Computed values

Q: What does SevenNet-l3i5 (machine-learned potential) give for tetragonal Ba2O6PbSn (space group I4/m, no. 87)?
A: The frequency of the highest optical mode at Γ in the computed cell is 623.4 cm^-1.

Q: What does DFT-PBEsol give for the (100) surface of CuIn2PS2 (space group I-4m2) (4.0 Å film)?
A: The calculated band-gap energy is 0.84 eV.